{"compound": "MoSeTe", "system": "2D sheet", "method": "HSE", "calculated energy gap [eV]": 1.81}
{"compound": "rhombohedral SbFeO3", "space_group": "R3c, No. 161", "method": "PET-OMat-S (machine-learned potential)", "frequency of the lowest Γ-point optical mode (negative values denote imaginary frequencies) [cm⁻¹]": 48.93}